Calculated properties

AlGa4As4Sb (Cm) was studied in PBE+D3(BJ) (remark: doubtful: it includes the strain energy of another functional's geometry), where its formation energy equals -0.27 eV per atom.